crystal  symmetry  system  functional  remark  arsenic-75 quadrupolar coupling constant CQ [MHz]  Voronoi spin population of the atom [electrons]
gallium monoarsenide (GaAs)  -  V_As-V_Ga complex, charge -1, spin 1/2, about Cs symmetry, nucleus: As with 4 Ga at 2.45 to 2.47 Å, 2.47 Å from the atom with the most spin  DD-PBE0 on HSE06 geometries  this charge is never the stable one  -17.9  0.054
α-quartz silicon(IV) oxide  P3221  As_Si-V_Si complex, charge 0, spin 1/2, about C1 symmetry, nucleus: As with 4 O at 1.60 to 1.73 Å, part of the defect, 3.85 Å from the atom with the most spin  r2SCAN on HSE06 geometries  -  -117  0.000
gallium mononitride (GaN)  -  As_N center, charge +1, spin 1/2, about C1 symmetry, nucleus: As with 4 Ga at 2.28 to 2.36 Å, part of the defect and with the most spin  PBEsol on HSE06 geometries  -  159  0.272